First-principles data

* ordered Zr₀.₅Ti₀.₅Si₀.₅Ge₀.₅ (#6), 1/1 superlattice: r2SCAN meta-GGA N(E) within ~0.4 eV of E_F 0.346 states/eV per atom
* In2Ga2P2BiSb (P3m1), 2 + 2 superlattice: DFT (PBEsol) N(E) within ~0.4 eV of E_F 0.248 states/eV per atom
* Ni₂InSb (#31): r2SCAN meta-GGA N(E) within ~0.4 eV of E_F 0.363 states/eV per atom
* ordered TaSn₀.₅Si₀.₅C₂ (#156), 1/1 superlattice: SCAN N(E) within ~0.4 eV of E_F 0.305 states/eV per atom
* In2Al4As4BiP (P3m1), 1 + 1 superlattice: DFT (PBEsol) N(E) within ~0.4 eV of E_F 0.169 states/eV per atom
* Ti₂AlC MAX phase (#194): r2SCAN meta-GGA N(E) within ~0.4 eV of E_F 0.357 states/eV per atom
* ordered CdTe₀.₅Se₀.₅ (#123), 3/3 superlattice: DFT (PBE) (remark: doubtful) N(E) within ~0.4 eV of E_F 0.273 states/eV per atom
* Fe₂PdPtNi₄ (#6), 2/2 superlattice: AM05 N(E) within ~0.4 eV of E_F 0.944 states/eV per atom, DOS spin polarization near E_F -56.67 %, largest single-site spin moment (m_max) 2.987 Bohr magnetons